We ran HSE06 with spin–orbit coupling on Ba2Sr2P2O (space group I4/mmm) and found that its thermoelectric power of the undoped crystal parallel to the a axis at 600 K is -258 μV K⁻¹, its thermoelectric power of the undoped crystal parallel to the a axis at 900 K is -276 μV K⁻¹, its intrinsic c-axis thermopower at 600 K is -351 μV K⁻¹ and its intrinsic c-axis thermopower at 900 K is -268 μV K⁻¹. When Ga₂Te₃ (gallium(III) telluride) (space group #9) is calculated with HSE06 with spin–orbit coupling, the Seebeck coefficient along the maximum-conductivity direction at zero doping and T = 600 K is 133 μV K⁻¹, the Seebeck coefficient along the maximum-conductivity direction at zero doping and T = 900 K is 0 μV K⁻¹, the undoped Seebeck coefficient along the second-best conducting direction at 600 K is -644 μV K⁻¹, the undoped Seebeck coefficient along the second-best conducting direction at 900 K is -426 μV K⁻¹, the Seebeck coefficient S of the undoped material at 600 K along the principal axis of lowest conductivity is 114 μV K⁻¹ and the Seebeck coefficient S of the undoped material at 900 K along the principal axis of lowest conductivity is 10 μV K⁻¹. When IrBiAs (space group #14) is calculated with r2SCAN with spin–orbit coupling (remark: The undoped crystal's own electrons and holes change the coefficient by 10 μV/K or more up to 10¹⁸ per cm³ at 300 K, up to 10²⁰ at 600 K and up to 10²⁰ at 900 K, and the second set's often at heavier doping and lower temperature too. Those values hang on the gap, and on giving electrons and holes the same relaxation time. r2SCAN usually makes a gap too narrow. HSE06 gives these bands a gap of 0.35 eV), the Seebeck coefficient along the maximum-conductivity direction at zero doping and T = 300 K is 182 μV K⁻¹, the Seebeck coefficient along the maximum-conductivity direction at zero doping and T = 600 K is 118 μV K⁻¹, the Seebeck coefficient along the maximum-conductivity direction at zero doping and T = 900 K is -88 μV K⁻¹, the undoped Seebeck coefficient along the second-best conducting direction at 300 K is -71 μV K⁻¹, the undoped Seebeck coefficient along the second-best conducting direction at 600 K is -75 μV K⁻¹ and the undoped Seebeck coefficient along the second-best conducting direction at 900 K is 73 μV K⁻¹. When Sr₂IrTaO₆ (space group #12) is calculated with r2SCAN with spin–orbit coupling, the thermoelectric power of the undoped crystal at 900 K is -790 μV K⁻¹.